{"formula": "Ta18HgGe11", "sg": "C2", "case": "(110) slab", "xc": "r2SCAN", "surface energy [J/m2]": 1.63}